Computed values

Calculations on an O atom (bonded to 1 O at 1.44 Å and 3 Hf at 2.30 to 2.32 Å; 1.4 Å from the defect's centre; 3.2 Å into the amorphous HfO2 from the interface) at an O dangling bond (backed by one Hf) (charge +1; 2.5 Å into the amorphous HfO2 from the interface) in a stack of non-crystalline HfO2 on top of a single WS2 monolayer with HSE06 on HSE06+D3(BJ) geometries (remark: one small model of the interface; atoms move off their sites) yield a ground-state O partial charge from intrinsic atomic orbitals of -0.43 e. Calculations on an O atom (bonded to 3 Al at 1.82 to 1.88 Å; 4.3 Å from the defect's centre; 4.4 Å into the amorphous Al2O3 from the interface at the N face (000-1) of GaN) at interstitial H (charge +1; 2.6 Å into the amorphous Al2O3 from the interface at the Ga face (0001) of GaN) in a stack of Al2O3 film on the GaN(0001) substrate with HSE06 (remark: one small model of the interface; the glass has partly ordered) yield a ground-state O partial charge from intrinsic atomic orbitals of -0.90 e. Calculations on an O atom (bonded to 2 Si at 1.67 Å with an angle of 158°; 1.3 Å from the defect's centre; 0.4 Å into the Si0.75Ge0.25 from the Si0.75Ge0.25/SiO2 interface at the channel's upper face) at a Si vacancy (charge -1; spin moment 1 μB; 1.7 Å into the Si0.75Ge0.25 from the Si0.75Ge0.25/SiO2 interface at the channel's upper face) in a stack of HfO2/SiO2 on strained Si0.75Ge0.25(001) with the in-plane lattice constant of Si with HSE06 (remark: one small model of the interface; the alloy is an ordered stand-in; atoms move off their sites) yield a ground-state O partial charge from intrinsic atomic orbitals of -0.89 e. With HSE06, we obtain for an O atom (bonded to 2 Si at 1.62 to 1.65 Å with an angle of 134°; 3.0 Å from the defect's centre; 1.3 Å into the amorphous SiO2 from the interface) at a Si dangling bond (backed by three Si, a centre of the Pb family) with B in place of the Si (charge 0; 1.2 Å into the Si from the interface) in a stack of SiO2 on Si(001) (model 3) (remark: one small model of the interface) a ground-state O partial charge from intrinsic atomic orbitals of -0.91 e. Calculations on an O atom (bonded to 1 H at 0.99 Å and 3 Hf at 2.27 to 2.29 Å; bonded to the added H; 5.0 Å into the amorphous HfO2 from the interface) at interstitial H (charge +1; 5.4 Å into the amorphous HfO2 from the interface) in a stack of non-crystalline HfO2 on top of a single MoS2 monolayer with HSE06 on HSE06+D3(BJ) geometries (remark: one small model of the interface) yield a ground-state O partial charge from intrinsic atomic orbitals of -0.77 e. With HSE06, we obtain for an added O atom (bonded to 2 Si at 1.59 to 1.66 Å with an angle of 124°; 0.8 Å into the amorphous SiO2 from the interface) at interstitial O (charge -2; 0.8 Å into the amorphous SiO2 from the interface) in a stack of SiO2 on Si3N4 (remark: one small model of the interface; atoms move off their sites) a ground-state O partial charge from intrinsic atomic orbitals of -0.93 e. With HSE06, we obtain for an O atom (bonded to 1 H at 0.99 Å, 1 Zn at 2.01 Å and 1 In at 2.10 Å; bonded to the added H; 5.0 Å into the amorphous InGaZn4O7 from the interface) at Hf on Zn's site with added H (charge +3; 3.5 Å into the amorphous InGaZn4O7 from the interface) in a stack of all-amorphous HfO2-on-InGaZn4O7 stack (remark: one small model of the interface; includes a wider rearrangement of the stack) a ground-state O partial charge from intrinsic atomic orbitals of -0.95 e. With HSE06, we obtain for an added O atom (bonded to 1 O at 1.46 Å and 3 Al at 2.05 to 2.12 Å; 2.9 Å into the amorphous Al2O3 from the interface) at interstitial O (charge 0; 2.9 Å into the amorphous Al2O3 from the interface) in a stack of all-amorphous Al2O3-on-InGa3Zn2O8 stack (remark: one small model of the interface; includes a wider rearrangement of the stack) a ground-state O partial charge from intrinsic atomic orbitals of -0.45 e.